First-principles data

Within evGW0@r²SCAN, PbSrSb<sub>2</sub>O<sub>4</sub>Cl<sub>2</sub> (space group No. 38) is found to have a calculated smallest direct gap of 4.260 eV. CaPdF<sub>6</sub> (space group No. 148) was studied in GW (G0W0 from r²SCAN), where its calculated smallest direct gap equals 6.124 eV. Within HSE06, GaRb<sub>4</sub>Br<sub>5</sub> (space group No. 79) (at the lattice parameters of K<sub>4</sub>GaBr<sub>5</sub>) is found to have a calculated smallest direct gap of 4.246 eV. BeCd2S2Se (space group Imm2) was studied in PBEsol+D3(BJ), where its calculated smallest direct gap equals 1.273 eV.